Task: estimate the DFT (r2SCAN) result for Sr6PtTi5O18(10-1) surface (space group C2/m, No. 12) (on: cation) (remark: with the H2O and NH3 split).
Answer: E_ads(H2O) − E_ads(NH3) on a metal or metalloid ion -0.66 eV